Computed values

Ag<sub>2</sub>Se<sub>2</sub>O<sub>7</sub> in P-1, no. 2
functional: DFT (r2SCAN)
mean Bader basin volume V<sub>Bader</sub> of Ag: 18.6 Å³
mean Bader basin volume V<sub>Bader</sub> of Se: 8.7 Å³
mean Bader basin volume V<sub>Bader</sub> of O: 14.7 Å³

barium zinc gallium germanide (Ba<sub>2</sub>ZnGa<sub>3</sub>Ge<sub>4</sub>) in P-4m2, no. 115
functional: DFT (r2SCAN)
mean Bader basin volume V<sub>Bader</sub> of Ba: 25.9 Å³
mean Bader basin volume V<sub>Bader</sub> of Zn: 17.8 Å³
mean Bader basin volume V<sub>Bader</sub> of Ga: 19.2 Å³
mean Bader basin volume V<sub>Bader</sub> of Ge: 24.7 Å³